DFT results

AgFeZr2F11 [C2/m] was studied in r²SCAN+U, where its calculated energy band gap equals 3.18 eV.
MnWO4 [Cmcm] was studied in HSE06, where its calculated energy band gap equals 4.63 eV.
Within r2SCAN, Ba2Au4Sn3Bi [P-4m2] is found to have a magnitude of CQ(Bi) of 394 MHz and a highest zero-field quadrupole resonance frequency of the Bi nuclei of 65.7 MHz.
BaCa2(AsO4)2 [R-3] was studied in r2SCAN, where its per-atom electron population of the occupied O(2p) states equals 5.1 and its occupied O 2p band centre relative to the VBM equals -1.80 eV.
Within HSE06, La4NTeSe2 [Cmcm] is found to have a calculated energy band gap of 0.00 eV.
Ba3Ag2Ga2 [C2/m] was studied in r2SCAN, where its formation energy per atom equals -0.35 eV atom⁻¹.
LaRuGa [Pnma] was studied in r2SCAN, where its plasma frequency equals 3.54 eV, its root-mean-square Fermi velocity equals 4.23 ×10⁵ m/s, its ρ0 × λ equals 17.6 ×10⁻¹⁶ Ω m², its minimum plasma frequency equals 2.87 eV, its ħω_p (max) equals 4.22 eV and its product of resistivity and electron mean free path along the most favourable axis equals 11.9 ×10⁻¹⁶ Ω m².
Within r²SCAN+rVV10, ordered SnI1.5Cl0.5 [C2/m] is found to have an average Sn Bader charge of 1.08 e, an average I Bader charge of -0.48 e and an average Cl Bader charge of -0.72 e.